Computed values

[r2SCAN+rVV10] CaGa2O4 (calcium gallate) (space group P21): bulk modulus = 65 GPa
[r2SCAN+rVV10] ZnTe (zinc telluride): bulk modulus = 52 GPa; vs lab value: bulk modulus 51 GPa (zincblende)